formula; symmetry; system; method; remark; result
cubic Ba₂AuSb; No. 225; (110) slab, slab thickness = 8.6 Å; PBEsol; -; surface energy 0.51 J/m2
rhombohedral SrGa₂B₂O₇; No. 155; point defect Ge_Ga, 12.5% Ge doping; LDA; -; "net spin moment of the cell 0.984 μB; largest spin moment on one atom 0.192 μB"
cubic K₄Ta₃NbO₁₂; No. 229; point defect Zr_Ta, 1 of 6 replaced; r2SCAN; -; "computed widest gap near the Fermi level 2.552 eV; computed gap between filled and empty levels 0.000 eV"
trigonal Ti₄CuNiAl₆; No. 164; -; EAM (force field); doubtful: it relaxed to a cell whose proportions differ from the given one's by over 8%; bulk modulus 81 GPa
orthorhombic Nb₅Co₆Pt; No. 71; -; OFR2; doubtful: it includes the strain energy of another functional's geometry; energy of formation -0.12 eV/atom
cubic MgZrPd₂; No. 225; (110) slab, slab thickness = 6.9 Å; r2SCAN+D3(BJ)-ATM; -; computed band gap 0.00 eV
monoclinic CsC₂O₂; No. 12; point defect N_C, 1 of 16 replaced; HSEsol; -; "computed widest gap near the Fermi level 2.097 eV; computed gap between filled and empty levels 2.097 eV; net spin moment of the cell 1 μB; largest spin moment on one atom 0.203 μB"
chalcopyrite CuInSe2; I-42d; Rh substituting for In, 1 in 8; r2SCAN; -; substitution energy 2.01 eV
hexagonal Sc₆WSb₂; No. 189; (101̄0) slab, slab thickness = 19.6 Å; mBEEF; doubtful: it includes the strain energy of another functional's geometry; surface energy 0.99 J/m2
M-type LuTaO₄; -; point defect Y_Lu, 1 of 4 replaced; r2SCAN; -; substitution energy -0.22 eV
WAs2; Cmc21; (010) surface, 17.6 Å film; PET-OMat-S (machine-learned potential); -; surface energy 0.87 J/m2
melilite-type Eu₂MgSi₂O₇; -; point defect Y_Eu, 1 of 8 replaced; HSE06; -; substitution energy 1.65 eV